Task: estimate the HSE06 hybrid DFT result for NiFe (P42/mmc) (started as Pmmm) (remark: doubtful: it includes the strain energy of another functional's geometry).
Answer: energy relative to the P42/mmc structure -1.77 meV/atom